## La2GaNiO6 in R-3
DFT (PBEsol) results
net magnetization: 0.10 μB per atom